Formula & Space group & Method & Remark & net spin moment [μB/atom] & experiment \\
\hline
orthorhombic Ba$_3$PtO$_4$ & Cmm2 & HSEsol & - & 0.00 & - \\
monoclinic Mg$_8$WO$_4$(SO$_4$)$_7$ & Cm & r²SCAN0 & - & 0.00 & - \\
witherite (BaCO3) & Pnma & r2SCAN & - & 0.00 & - \\
tetragonal CsSc$_4$Ir$_{12}$Zn$_2$Sn$_2$ & P4/mmm & r2SCAN & - & 0.00 & - \\
TiSe5 & Cmcm & r²SCAN+rVV10 & - & 0.00 & - \\
tetragonal ThNiAuGaAl & P4/nmm & r2SCAN & - & 0.00 & - \\
orthorhombic In$_2$SeS$_2$ & Fddd & r2SCAN & - & 0.00 & - \\
orthorhombic CsCa$_3$Ge$_4$ & Pmmn & r2SCAN & - & 0.00 & - \\
Zr3Rh2In2 & I4/mmm & PBEsol & - & 0.00 & - \\
triclinic KNaSbAsF$_{10}$ & P1 & r²SCAN+rVV10 & - & 0.00 & - \\
trigonal Y$_2$O$_2$(CN$_2$) & P$\bar{3}$m1 & r²SCAN+rVV10 & - & 0.00 & - \\
Ca3CO & Pnma & r²SCAN+rVV10 & - & 0.00 & - \\
tetragonal Ti$_5$Re$_3$OsPd & P4mm & r2SCAN & - & 0.00 & - \\
RbLi3Sc2Sb2Te2 & R3m & r²SCAN+rVV10 & - & 0.00 & - \\
hexagonal TiTcGe & P$\bar{6}$2m & r2SCAN & - & 0.00 & - \\
trigonal RbNaLiCuTe$_2$ & P3m1 & HSE06+D3 & - & 0.00 & - \\
tetragonal LaCuOSe & P4/nmm & HSE06 & - & 0.00 & - \\
rhombohedral ThCo$_3$ & R$\bar{3}$m & r2SCAN & - & 0.00 & - \\
tetragonal Ca$_3$InTe$_4$ & P4/nmm & r2SCAN & - & 0.00 & - \\
rhombohedral FeVO$_3$ & R$\bar{3}$ & r²SCAN+U & - & 0.60 & FeVO3 (phase not stated): saturation moment per atom = 0.03 μB (4.2 K, at 11 kG, weak net moment, vibrating coil magnetometer) \\
orthorhombic WB$_2$O$_6$ & Pmn2$_1$ & r2SCAN & - & 0.00 & - \\
tetragonal Zr$_2$Ga$_5$Te$_2$ & I4/mmm & r²SCAN+rVV10 & - & 0.00 & - \\
monoclinic LiMg$_2$Al$_2$NbSi$_2$O$_{12}$ & P2$_1$ & r2SCAN & - & 0.00 & - \\
HoMnO3 & Pnma & r²SCAN+U & 4f moments left out & 0.80 & - \\
hexagonal ReB$_4$ & P6$_3$/mmc & r2SCAN & - & 0.00 & - \\
La2Hf3O9 & P-3c1 & r2SCAN & - & 0.00 & - \\
tetragonal Rh$_2$Ga$_3$As$_4$ & P$\bar{4}$m2 & r²SCAN+rVV10 & the magnetic order is undecided & 0.06 & - \\
trigonal Be$_6$BN$_4$ & P$\bar{3}$m1 & r2SCAN & - & 0.00 & - \\
orthorhombic SmZrO$_2$N & Pmn2$_1$ & r2SCAN & 4f moments left out & 0.00 & - \\
Yb2HfTa2C5 & P2/m & r2SCAN & - & 0.00 & - \\
cubic Ag$_2$AuAl & F$\bar{4}$3m & r2SCAN & - & 0.00 & - \\
cubic Th$_3$Pd$_3$Sb$_4$ & I$\bar{4}$3d & r2SCAN & - & 0.00 & - \\